| Formula | Symmetry | System | Method | Remark | Result |
|---|---|---|---|---|---|
| the reaction SiI2N(CH3)2* → SiIN(CH3)2* + I* on Si-terminated C54-TiSi2(111) | - | - | rev-vdW-DF2 | this method missed its lab check | reaction barrier measured from the adsorbed reactant 0.28 eV |
| HfSi | Pnma | Si interstitial | PBEsol + transition-state theory with r2SCAN vibrations | the same calculation in r2SCAN missed its lab check on diffusion in compounds | log10 of the defect diffusion coefficient along the b axis in cm²/s at 300 °C -16.6 |
| the gas-phase reaction Zr(MeCp)Me3 → Zr(MeCp)Me2 + Me | - | - | a collision-limit estimate on r2SCAN-D4//PBE0-D3(BJ) | not checked against measurements | log10 of an upper bound on the high-pressure rate constant in s⁻¹ at 200 °C -12.6; log10 of an upper bound on the high-pressure rate constant in s⁻¹ at 300 °C -7.2; log10 of an upper bound on the high-pressure rate constant in s⁻¹ at 400 °C -3.4 |
| amorphous SiO2 with 4.1 OH/nm² | - | reaction [C2F3O2]* + HfCl4 → Cl* + [C2F3O2]HfCl3 at a full inhibitor layer of CF3COOH (bound by CF3COOH + OH* → C2O2F3* + H2O; 3.4 per nm²), less one molecule per cell,, supercell area 1.45 nm², p_gas = 10 Pa | transition-state theory on r2SCAN+rVV10 | not checked against measurements; one patch of a glass that a learned potential made; the slab has a lower form; with estimated vibrations | log10(A / s⁻¹) for the reaction from the adsorbed state at 250 °C 13.1; log10 of the surface reaction rate constant relative to the adsorbed state, k in s⁻¹, T = 250 °C -0.4 |